crystal	space group	system	observed	method	remark	result
CuSnTi	P6_3mc	-	-	r2SCAN meta-GGA	-	formation energy -0.24 eV per atom
As2BaPt	Cmcm	-	-	r2SCAN meta-GGA	-	volume 23.5 Å³ per atom
Mn2V	C2/m	on the lattice of VMo2	-	DFT-LDA	doubtful	calculated band gap 0.00 eV
AgAuNa2Se2	P-6m2	on the lattice of Na2AgAuTe2	-	HSE06 hybrid DFT	without LO-TO splitting	highest zone-center phonon 151 cm⁻¹
Co2MgSc3	P4/mmm	-	-	PBEsol+DMFT	-	largest lasting moment of a d shell in the paramagnet 0.355 μB; largest instantaneous moment of a d shell 1.451 μB; mass enhancement of the quasiparticles 1.522
Lu3S2Te	P-3m1	-	-	GGA-PBEsol	-	lowest optical phonon at the zone centre (negative if imaginary) 77.36 cm⁻¹; resistivity from phonons at 300 K (in the basal plane) 41.45 μΩ cm; resistivity from phonons at 300 K (along c) 64.42 μΩ cm; electron-phonon coupling constant λ 0.640; electrons' mean free path at 300 K 3.554 nm
L12 FeNi3	-	-1.2% biaxial strain in the (001) plane	unstrained FeNi3 (Cu3Au type, Pm-3m): saturation moment per atom 1.2 μB (ordered, approximate)	r2SCAN meta-GGA	-	magnetic moment 1.32 μB per atom
Al2AsIn2Sb3	C2	-	-	GGA-PBEsol	-	hole mass (harmonic mean over directions) 0.080 m_e; shear modulus (Hill average) 26.37 GPa; Young's modulus (Hill average) 67.57 GPa; highest zone-centre vibration of the computed cell 326.3 cm⁻¹; energy of mixing from In4AsSb3 and Al4AsSb3 in the I-42m structure 0.406 meV/atom; Poisson's ratio (Hill average) 0.281